Computed values

When the gas-phase dissociation IrHF⁻ → IrH + F⁻ is calculated with ωB97M-V//ωB97X-D3(BJ) (remark: not checked against measurements), the dissociation energy (T = 0 K) is 3.23 eV.
We ran ωB97M-V//ωB97X-D3(BJ) on the gas-phase dissociation GeMe3Br⁺ → GeMe2Br + CH3⁺ (remark: not checked against measurements) and found that its dissociation energy (T = 0 K) is 3.65 eV.
We ran ωB97M-V//ωB97X-D3(BJ) on the neutral loss of GaH2 from rearranged gaseous GaH2F⁺ yielding F⁺ (remark: not checked against measurements) and found that its dissociation energy (T = 0 K) is 13.78 eV.
When the gas-phase dissociation Cu(acac)(N2)⁺ → Cu(acac)⁺ + N2 (acac: acetylacetonato) is calculated with ωB97M-V//ωB97X-D3(BJ) (remark: not checked against measurements; the double hybrid and the other functionals disagree), the dissociation energy (T = 0 K) is 0.63 eV.
When the dissociation of gaseous GaCl(OH2)⁺ into Ga(OH2) and Cl⁺ is calculated with ωB97M-V//ωB97X-D3(BJ) (remark: not checked against measurements), the dissociation energy (T = 0 K) is 9.19 eV.
When the gas-phase dissociation Zr(NEtMe)3⁻ → Zr(NEtMe)2⁻ + NEtMe is calculated with ωB97M-V//ωB97X-D3(BJ) (remark: not checked against measurements; more diffuse functions might bind the anion more), the dissociation energy (T = 0 K) is 3.54 eV.
We ran ωB97M-V//ωB97X-D3(BJ) on InCl2(NH2)⁻(g) → InCl2(g) + NH2⁻(g) (remark: not checked against measurements) and found that its dissociation energy (T = 0 K) is 4.03 eV.
When the gas-phase dissociation BMe(AsH3)⁺ → B(AsH3)⁺ + CH3 is calculated with ωB97M-V//ωB97X-D3(BJ) (remark: not checked against measurements), the dissociation energy (T = 0 K) is 3.94 eV.
When the dissociation of gaseous CH3F⁺ into CH3 and F⁺ is calculated with ωB97M-V//ωB97X-D3(BJ) (remark: not checked against measurements), the dissociation energy (T = 0 K) is 9.88 eV.
When the Co(OH)⁻ + OH dissociation channel of gas-phase Co(OH)2⁻ is calculated with ωB97M-V//ωB97X-D3(BJ) (remark: not checked against measurements), the dissociation energy (T = 0 K) is 4.45 eV.
When the gas-phase dissociation IrH(PF3)⁺ → IrH⁺ + PF3 is calculated with ωB97M-V//ωB97X-D3(BJ) (remark: not checked against measurements; includes a large, rough spin-orbit shift), the dissociation energy (T = 0 K) is 3.02 eV.
We ran ωB97M-V//ωB97X-D3(BJ) on the unimolecular decomposition of the free ReO3Cl cation to O + ReO2Cl⁺ (remark: not checked against measurements) and found that its dissociation energy (T = 0 K) is 3.65 eV.